formula; symmetry; system; functional; mean density of states in a window of roughly ±0.4 eV centred on E_F [states/eV per atom]
Sc5Si2Sb; #69; Hf substitutional on Sc (Hf_Sc) (9-fold site), substituted fraction x = 1/20; HSE03; 0.911